Simulation summary

We ran PBEsol on SnAg₂(100) in I4/mmm (film 3.6 angstroms in thickness) and found that its E_surf is 0.81 J m⁻².
We ran HISS on AgScBaS₂Se(110) in Cmcm (film 11.5 angstroms in thickness) (remark: doubtful: it includes the strain energy of another functional's geometry) and found that its E_surf is 0.41 J m⁻².
We ran r2SCAN on the (110) surface of Cd2SSe in I-42d (8.4 Å film) and found that its E_surf is 0.40 J m⁻².
When AgAu₅Sc₆(010) in Cmmm (film 7.2 angstroms in thickness) is calculated with SevenNet-0 (machine-learned potential), the E_surf is 0.78 J m⁻².
We ran LDA on AgTi₂(100) in I4/mmm (film 5.8 angstroms in thickness) (remark: doubtful: it includes the strain energy of another functional's geometry) and found that its E_surf is 2.14 J m⁻².
We ran rMS-RPBEl on Rh₅ScMg₄(110) in P4/mmm (film 4.4 angstroms in thickness) (remark: doubtful: it includes the strain energy of another functional's geometry) and found that its E_surf is 1.56 J m⁻².
When Pt₃Cr(0001) in P6₃/mmc (film 6.7 angstroms in thickness) is calculated with PBEsol, the E_surf is 2.04 J m⁻².
When MnCs₂Cl₆(110) in Fm3̄m (film 3.6 angstroms in thickness) is calculated with PBEsol, the E_surf is 0.13 J m⁻².
When the (010) surface of Pt3Cu7 in C2/m (5.6 Å film) is calculated with r2SCAN, the E_surf is 1.92 J m⁻².
We ran r2SCAN on the (010) surface of Ca2AuGe2 in C2/m (8.9 Å film) and found that its E_surf is 1.09 J m⁻².
When the (100) surface of YRuO3 in Pnma (5.8 Å film) is calculated with HSE06 (remark: doubtful: it includes the strain energy of another functional's geometry), the E_surf is 1.60 J m⁻².
When PtRu₆(101̄1) in R3̄m (film 9.3 angstroms in thickness) is calculated with PBEsol, the E_surf is 3.13 J m⁻².
When copper germanium sulfide(010) in Imm2 (film 5.5 angstroms in thickness) is calculated with r2SCAN, the E_surf is 0.41 J m⁻².
When AlWNbTi(110) in P4mm (film 9.2 angstroms in thickness) is calculated with TM (remark: doubtful: it includes the strain energy of another functional's geometry), the E_surf is 2.66 J m⁻².
When magnesium germanide(101̄0) in P6̄2m (film 12.3 angstroms in thickness) is calculated with MS-B86bl (remark: doubtful: it includes the strain energy of another functional's geometry), the E_surf is 0.84 J m⁻².
When PbMgSe₂(112̄0) in R3m (film 12.0 angstroms in thickness) is calculated with PBEsol, the E_surf is 0.45 J m⁻².
When Pd₈Nb(100) in I4/mmm (film 4.1 angstroms in thickness) is calculated with r2SCAN+D3(BJ)-ATM (remark: doubtful: it includes the strain energy of another functional's geometry), the E_surf is 2.19 J m⁻².
When Ba₄PBiO(100) in I4mm (film 5.1 angstroms in thickness) is calculated with HSE06 (remark: doubtful: it includes the strain energy of another functional's geometry), the E_surf is 0.35 J m⁻².
We ran PET-MAD-S 1.6 (machine-learned potential) on the (010) surface of Sr2Ag2ZrS5 in C2/m (3.9 Å film) and found that its E_surf is 0.47 J m⁻².
We ran PET-OMAD-S (machine-learned potential) on InCu₂LaGe(100) in P4/nmm (film 4.3 angstroms in thickness) and found that its E_surf is 1.11 J m⁻².
We ran r2SCAN on Zn₂Hg₂CdSe₅(112̄0) in R3m (film 6.3 angstroms in thickness) and found that its E_surf is 0.29 J m⁻².
When Cu₅CoY₆(001) in Immm (film 14.4 angstroms in thickness) is calculated with HSE06 (remark: doubtful: it includes the strain energy of another functional's geometry), the E_surf is 1.10 J m⁻².
When Ba₂SbSnP(100) in P2₁/m (film 14.7 angstroms in thickness) is calculated with HSE06, the E_surf is 0.27 J m⁻².
We ran vdW-DF-cx on Zr₈N₂O₃(110) in C2/m (film 11.0 angstroms in thickness) (remark: doubtful: it includes the strain energy of another functional's geometry) and found that its E_surf is 2.37 J m⁻².